Computed values

AlN (P63mc), cleavage through a sheet of interstitial He in the (10-10) plane, wurtzite structure, 1.62 He per nm² or 1 per 4 primitive cells of the plane, neutral cell, cut between atomic planes 1.79 Å apart, with Al and N outermost on both sides by PBEsol on rescaled r²SCAN geometries (remark: not checked against measurements) => change in unrelaxed cleavage energy per He atom with respect to the pristine crystal -0.73 eV, ideal cleavage strength (rigid separation, estimated at the opening where the r2SCAN stress peaks) 40.7 GPa, relative change in peak traction compared with the pure crystal, estimated at the r2SCAN peak opening -3.2 %